With r2SCAN+U, we obtain for AlMoO(PO4)2 [P4/ncc] a magnetic moment of 0.0 μB/atom.

Calculations on Eu6OsO12 [R-3] with r2SCAN meta-GGA yield a magnetic moment of 2.0 μB/atom.

With r2SCAN meta-GGA, we obtain for Co2HfSc2 [C2/c, monoclinic] a magnetic moment of 0.0 μB/atom.

Calculations on NpNiF6 [Fm-3m, cubic] with r2SCAN+U yield a magnetic moment of 0.6 μB/atom.

With r2SCAN meta-GGA, we obtain for Be2Na2F7 [C2/m, monoclinic] a magnetic moment of 0.1 μB/atom.

With r2SCAN+U, we obtain for MoFeO4Cl [P4/nmm, tetragonal] a magnetic moment of 0.0 μB/atom.

Calculations on MnVP2O8F2 [P-1, triclinic] with r2SCAN+U yield a magnetic moment of 0.0 μB/atom.

With r2SCAN meta-GGA, we obtain for Al3V2 [P4/m, tetragonal] a magnetic moment of 0.0 μB/atom.

With r2SCAN+rVV10, we obtain for TiPu3K4Te8 [R-3m, rhombohedral] a magnetic moment of 1.0 μB/atom.

With r2SCAN+U+rVV10, we obtain for NpCrCl6 [C2/m, monoclinic] a magnetic moment of 0.9 μB/atom.

Calculations on Fe2RuBr8 [C2/m] with r2SCAN+U+rVV10 yield a magnetic moment of 0.0 μB/atom.

With r2SCAN+rVV10, we obtain for Pa2Br8Cl [C2/m, monoclinic] a magnetic moment of 0.1 μB/atom.

With r2SCAN+U, we obtain for CoCu2B2O6 [P2_1/c, monoclinic] a magnetic moment of 0.0 μB/atom.

Calculations on UMnAl2 [Cmcm] with r2SCAN meta-GGA yield a magnetic moment of 0.3 μB/atom.

Calculations on PuAgTeSe [C2/m, monoclinic] with r2SCAN+rVV10 yield a magnetic moment of 0.0 μB/atom.

With r2SCAN meta-GGA, we obtain for MnAu6Sn [P4/mmm] a magnetic moment of 0.0 μB/atom.

Calculations on Nb2Cr2C3 [C2/m] with r2SCAN meta-GGA yield a magnetic moment of 0.0 μB/atom.

With r2SCAN meta-GGA, we obtain for Nb2Fe3Co [P63/mmc] a magnetic moment of 1.5 μB/atom.

With r2SCAN meta-GGA, we obtain for SnNiGd [Pnma, orthorhombic] a magnetic moment of 0.0 μB/atom.

With r2SCAN+U, we obtain for Nb2Mn2O7 [C2/m, monoclinic] a magnetic moment of 0.0 μB/atom.

Calculations on Sr7Mg [Fm-3m] with r2SCAN meta-GGA yield a magnetic moment of 0.0 μB/atom.

With r2SCAN+U, we obtain for K3V2MoO8 [P-3m1] a magnetic moment of 0.0 μB/atom.

Calculations on MnCa2Te3 [Cmcm, orthorhombic] with r2SCAN+rVV10 yield a magnetic moment of 0.0 μB/atom.

Calculations on PdFeRbF6 [P312, trigonal] with r2SCAN+U yield a magnetic moment of 0.3 μB/atom.

Calculations on Bi3MgZn2O8 [P-1] with r2SCAN meta-GGA yield a magnetic moment of 0.0 μB/atom.

With r2SCAN meta-GGA, we obtain for W4UC4 [P4/m, tetragonal] a magnetic moment of 0.0 μB/atom.

With r2SCAN+rVV10, we obtain for Pu2YLi3Te6 [C2/m, monoclinic] a magnetic moment of 0.0 μB/atom.

Calculations on FrYbTe2 [R-3m] with r2SCAN+rVV10 yield a magnetic moment of 0.0 μB/atom.

Calculations on NbCrScO6 [P-31c, trigonal] with r2SCAN+U yield a magnetic moment of 0.2 μB/atom.

With r2SCAN+rVV10, we obtain for CuGd2CsSe3S [Cmcm, orthorhombic] a magnetic moment of 0.0 μB/atom.

With r2SCAN+U, we obtain for TaFeCa2O6 [P2_1/m, monoclinic] a magnetic moment of 0.0 μB/atom.

Calculations on CsZnPuSe3 [Cmcm] with r2SCAN+rVV10 yield a magnetic moment of 0.8 μB/atom.